DFT results

1. Ti6CrIr5 (Cmmm): r²SCAN bare Drude plasma energy 4.31 eV, lowest bare plasma energy over all polarisations 3.32 eV, lowest plasmon energy 13.30 eV, solar absorptance αs (opaque) 42 %, VLT (10 nm film) 14 %, hyperbolic window width 0.00 eV
2. Pa2O4F (R-3m): r²SCAN bare Drude plasma energy 1.34 eV, lowest plasmon energy 15.46 eV, solar absorptance αs (opaque) 84 %, VLT (10 nm film) 95 %, absorptive part ε2 of the interband dielectric function averaged from 800 to 2500 nm 3.0
3. yttrium copper sulfide (YCu2S3) (C2/m): r²SCAN bare Drude plasma energy 2.13 eV, lowest bare plasma energy over all polarisations 1.61 eV, lowest plasmon energy 18.06 eV, solar absorptance αs (opaque) 71 %, VLT (10 nm film) 70 %, hyperbolic window width 0.06 eV
4. Sr3Sc2ZrAs6 (C2/m): r2SCAN+rVV10 bare Drude plasma energy 3.11 eV, lowest bare plasma energy over all polarisations 2.48 eV, lowest plasmon energy 15.33 eV, solar absorptance αs (opaque) 61 %, VLT (10 nm film) 44 %, hyperbolic window width 0.00 eV
5. Ca-Mg-Pt-Ga compound CaMgPt2Ga4 (Amm2): r²SCAN bare Drude plasma energy 5.31 eV, lowest bare plasma energy over all polarisations 4.53 eV, lowest plasmon energy 14.21 eV, LSPR quality factor −ε′/ε″ (λ = 633 nm) 0.35, solar absorptance αs (opaque) 36 %, VLT (10 nm film) 28 %
6. calcium yttrium silicide (Ca3Y3Si4) (Amm2): r²SCAN bare Drude plasma energy 1.76 eV, lowest bare plasma energy over all polarisations 1.52 eV, lowest plasmon energy 13.48 eV, solar absorptance αs (opaque) 55 %, VLT (10 nm film) 30 %, hyperbolic window width 0.00 eV
7. Nb-Pd-Cu compound NbPd4Cu (C2/m): r²SCAN bare Drude plasma energy 3.85 eV, lowest bare plasma energy over all polarisations 3.48 eV, lowest plasmon energy 8.75 eV, solar absorptance αs (opaque) 40 %, VLT (10 nm film) 15 %, hyperbolic window width 0.00 eV
8. zirconium nickel germanide (ZrNiGe2) (P4/nmm): r²SCAN bare Drude plasma energy 4.01 eV, lowest bare plasma energy over all polarisations 3.51 eV, lowest plasmon energy 18.47 eV, solar absorptance αs (opaque) 41 %, VLT (10 nm film) 23 %, hyperbolic window width 0.00 eV
9. Mg-Ta-Pd compound Mg3TaPd12 (P4/mmm): r²SCAN bare Drude plasma energy 3.79 eV, lowest bare plasma energy over all polarisations 3.29 eV, LSPR quality factor −ε′/ε″ (λ = 633 nm) 0.21, solar absorptance αs (opaque) 38 %, VLT (10 nm film) 18 %, hyperbolic window width 0.00 eV
10. Cu-Au-In compound Cu2Au6In (C2/m): r²SCAN bare Drude plasma energy 7.45 eV, lowest bare plasma energy over all polarisations 6.88 eV, LSPR quality factor −ε′/ε″ (λ = 633 nm) 2.1, solar absorptance αs (opaque) 22 %, VLT (10 nm film) 44 %, hyperbolic window width 0.00 eV
11. La2IrZn3Ga4 (P-4m2): r²SCAN bare Drude plasma energy 4.30 eV, lowest bare plasma energy over all polarisations 4.06 eV, lowest plasmon energy 13.55 eV, LSPR quality factor −ε′/ε″ (λ = 633 nm) 0.32, solar absorptance αs (opaque) 39 %, VLT (10 nm film) 24 %
12. platinum copper boride (Pt2CuB2) (I4/mmm): r²SCAN bare Drude plasma energy 5.59 eV, lowest bare plasma energy over all polarisations 3.36 eV, lowest plasmon energy 19.01 eV, solar absorptance αs (opaque) 46 %, VLT (10 nm film) 21 %, hyperbolic window width 0.26 eV
13. Ta-Pt-In compound TaPt9In2 (P4/mmm): r²SCAN bare Drude plasma energy 2.86 eV, lowest plasmon energy 23.30 eV, solar absorptance αs (opaque) 40 %, VLT (10 nm film) 10 %, hyperbolic window width 0.00 eV, absorptive part ε2 of the interband dielectric function averaged from 800 to 2500 nm 32
14. WC-type molybdenum mononitride: r²SCAN bare Drude plasma energy 7.80 eV, lowest bare plasma energy over all polarisations 7.36 eV, lowest plasmon energy 13.40 eV, LSPR quality factor −ε′/ε″ (λ = 633 nm) 1.2, solar absorptance αs (opaque) 33 %, VLT (10 nm film) 54 %
15. Lu-Pd-Cu-Cd compound LuPdCuCd (F-43m): r²SCAN bare Drude plasma energy 6.59 eV, lowest plasmon energy 12.05 eV, LSPR quality factor −ε′/ε″ (λ = 633 nm) 3.3, solar absorptance αs (opaque) 24 %, VLT (10 nm film) 64 %, absorptive part ε2 of the interband dielectric function averaged from 800 to 2500 nm 34
16. Ca5Pd2Au2 (Cmce): r²SCAN bare Drude plasma energy 3.01 eV, lowest bare plasma energy over all polarisations 2.80 eV, lowest plasmon energy 9.17 eV, LSPR quality factor −ε′/ε″ (λ = 633 nm) 0.65, solar absorptance αs (opaque) 40 %, VLT (10 nm film) 44 %